Crystal, Symmetry, System, Theory, Remark, Result
HfMoN6Nb4, No. 146, "Bi incorporated on the Hf sublattice, 1 in 4", BEEF-vdW, doubtful: it includes the strain energy of another functional's geometry, substitutional energy 7.76 eV
Br4CuGa, No. 5, -, DFT-HSE06, -, median optical excitation energy 8.968 eV
Hg2S3SeZn2(0 1 0), No. 8, 10.0 Å film, DFT-r2SCAN, -, CBM depth below vacuum 4.37 eV
Ge3Ir4La2Nb, No. 115, "neutral La vacancy, 30-atom cell, from the pure elements", r2SCAN+SOC, doubtful: it includes the strain energy of another functional's geometry, E_form 4.55 eV
La5Pt2, No. 15, -, DFT-PBEsol, -, cell volume per atom 29.8 Å³ per atom
Al2IrRu3Ta2(1 1 0), No. 99, 10.8 Å film, DFT-HSE06, -, work function Φ 4.74 eV
Y2AuZn, Fm-3m, -, DFT-PBEsol, -, cell volume per atom 22.1 Å³ per atom
F6Li2Zr(11-20), No. 162, 10.0 Å film, DFT-HSE06, -, calculated lowest direct band-gap energy E_dir 8.077 eV
CdMg4Mn3S4Te4, No. 8, -, DFT-r2SCAN, doubtful, m_e* 0.31 m_0
MgS3Te2Zn4, No. 8, "neutral Te vacancy (next to 1 Mg and 3 Zn), 30-atom cell, from the pure elements", DFT-PBEsol, -, E_form 2.40 eV
Al3Ga2Mg2, No. 12, -, DFT-PBEsol, -, mean density of states in a window of roughly ±0.2 eV centred on E_F 0.296 states/eV per atom; isotropic shear modulus μ (Hill approximation) 37.53 GPa; VRH-averaged elastic modulus E 93.98 GPa; Hill-averaged Poisson ratio 0.252; longitudinal wave speed c_L in a polycrystal 5.677 km s⁻¹; v_t (polycrystal) 3.268 km s⁻¹
MgNiO3, No. 148, -, DFT-PBEsol, -, elastic stiffness c44 93.37 GPa; Hill-averaged Poisson ratio 0.286; longitudinal wave speed c_L in a polycrystal 8.014 km s⁻¹; v_t (polycrystal) 4.387 km s⁻¹; Debye temperature from elastic constants 692.4 K
Co4Ni5(0 0 1), No. 139, 6.9 Å film, HISS, "doubtful: the run may have ended in a false, metastable or unconverged electronic or spin state", total magnetic moment per atom 1.44 μB per atom
LaYRhCu, F-43m, "(110) surface, 7.4 Å film", DFT-PBEsol, -, work function Φ 3.12 eV
CoGa2(1 0 0), No. 139, 5.9 Å film, r2SCAN+rVV10, -, mean density of states in a window of roughly ±0.2 eV centred on E_F 0.582 states/eV per atom
ZrGaAl2, I4/mmm, -, DFT-r2SCAN, -, unit cell dimension a 3.911 angstrom; length of lattice vector c 9.127 angstrom
Ag3Au3In2(11-20), No. 156, 5.9 Å film, DFT-HSE06, -, work function Φ 4.27 eV
HgMgS2(0 1 0), No. 26, 14.0 Å film, DFT-HSE06, -, ionization potential (IP) 6.83 eV
Ba2CuSr2, No. 123, -, rev-vdW-DF2, -, mean density of states in a window of roughly ±0.4 eV centred on E_F 1.129 states/eV per atom
Mg2Pd, No. 140, -, DFT-PBEsol, -, E_form -0.52 eV atom⁻¹
CoNi4Si10(1 0 0), No. 87, 8.5 Å film, DFT-HSE06, doubtful: it includes the strain energy of another functional's geometry, surface energy σ 1.71 J m-2
VMo4, R-3m, -, SevenNet-0 (machine-learned potential), -, isotropic shear modulus μ (Hill approximation) 16.59 GPa; VRH-averaged elastic modulus E 48.69 GPa; elastic stiffness c11 283.4 GPa; elastic stiffness c12 240.3 GPa; elastic stiffness c13 229.8 GPa; elastic stiffness c33 276.6 GPa
Al3Li2NiY3, No. 189, -, DFT-r2SCAN, -, mean density of states in a window of roughly ±0.4 eV centred on E_F 0.747 states/eV per atom
AlAs2Ga, No. 164, -, DFT (LDA), -, mean density of states in a window of roughly ±0.2 eV centred on E_F 0.382 states/eV per atom; Fermi velocity averaged over the Fermi surface 7.130 10⁵ m/s